formula & case & theory & remark & result \\
\hline
gaseous SnH2(NHMe2) & name: (dimethylamine)dihydridotin & binary-encounter-Bethe (BEB) theory on G0W0 levels//ωB97X-D3(BJ) & not checked against measurements & total electron impact ionisation cross-section at 50 eV 14.3 Å²; total electron impact ionisation cross-section at 70 eV 14.5 Å²; total electron impact ionisation cross-section at 100 eV 13.5 Å²; total electron impact ionisation cross-section at 200 eV 10.2 Å²; total electron impact ionisation cross-section at 500 eV 5.78 Å²; total electron impact ionisation cross-section at 1000 eV 3.45 Å² \\
galena (PbS) & interstitial Cu (Cu$_{i}$), using elemental reference phases for the atomic chemical potentials & r2SCAN+rVV10 with HSE06 band edges & a lower state may be missing; not checked against measurements & formation energy with the Fermi level at midgap 0.97 eV; lowest-formation-energy charge state at midgap 1 e \\